First-principles data

Va_Hf in o-hafnium(IV) oxide in Pca2₁ (N↑ − N↓ equivalent to 1 μB at q = -1 and 0 μB at q = -2) was studied in HSE06 + one-dimensional multiphonon theory (remark: the carrier changes its orbital on the way; from an extrapolated curve; near or past the s-wave limit, so it only shows fast capture; such values missed their lab check badly, and real capture can be far faster), where its σp (direct multiphonon, 300 K, q = -2) equals 2.5e-13 cm², its σp (direct multiphonon, 150 K, q = -2) equals 4.3e-13 cm², its σp (direct multiphonon, 450 K, q = -2) equals 1.8e-13 cm², its Cp (300 K, direct multiphonon capture, defect charge q = -2 before capture) equals 1.5e-06 cm³/s and its Ea(σp) near 300 K, q = -2 before capture equals -0.02 eV.